First-principles data

Mg3ZnSn2O8 (Imm2), neutral Zn-on-Mg antisite (4-fold site), 28-atom cell by DD-r2SCANH+SOC -> computed widest gap near the Fermi level 5.630 eV, computed gap between filled and empty levels 5.630 eV
Cu₅AuPt₂ (I4/mmm, tetragonal) by PBEsol -> volume 13.1 Å³/atom
Bi₂Ti₃HfP₂ (P3m1, trigonal) by MACE-MPA-0 (machine-learned potential) -> lowest optical phonon at the zone centre (negative if imaginary) 63.25 cm⁻¹
Ga₃Fe₂(0001) surface (P-3m1, trigonal), 19.5 Å thick by PBEsol -> density of states within about 0.2 eV of the Fermi level 0.699 states/eV per atom, spin polarisation near the Fermi level -52.29 %, largest spin moment on one atom 2.077 μB
Sn₂NbSe₅S (Cm, monoclinic) by rVV10 -> volume 26.2 Å³/atom
Mg2GeSe4 (Fd-3m) by PET-MAD-S 1.6 (machine-learned potential) -> shear modulus (Hill average) 30.68 GPa, Young's modulus (Hill average) 78.58 GPa, elastic constant C11 87.73 GPa, elastic constant C12 45.75 GPa, elastic constant C44 39.56 GPa, highest zone-centre vibration of the computed cell 319.3 cm⁻¹
BaSb₂O₄ (C2/m, monoclinic) by rev-vdW-DF2 -> electron effective mass 2.54 m_e
CoRuZrSc(110) surface (F-43m, cubic), 6.7 Å thick by r²SCAN -> surface energy 2.18 J/m2
GaInGe₂Te₆ (P312, trigonal) by LDA -> volume 28.8 Å³/atom
AlGaAu₂Ba(100) surface (P4/nmm, tetragonal), 6.9 Å thick by HSE06 -> computed band gap 0.00 eV
NaCd2InS4 (I-42m) by PBEsol -> computed band gap 1.43 eV
Al₄TaSc (F-43m, cubic), lanthanum replacing scandium, 1 out of 4 by MS1 -> density of states within about 0.4 eV of the Fermi level 0.322 states/eV per atom
GaIn₄Te₃Se₂(11-20) surface (R-3m, rhombohedral), 8.4 Å thick by SG4 -> density of states within about 0.2 eV of the Fermi level 0.303 states/eV per atom
SnVS₄ (Imma, orthorhombic), neutral missing vanadium atom, simulation box of 36 atoms by HISS -> net spin moment of the cell 1.001 μB, largest spin moment on one atom 1.083 μB
AuAg5Te8 (I-4), neutral Ag interstitial, 28-atom cell, from the pure elements by LDA (remark: doubtful: it includes the strain energy of another functional's geometry) -> formation energy 0.11 eV
HfTeSe4 (P2/m), sheet, 1 layer by rVV10 -> cleavage energy 0.38 J/m2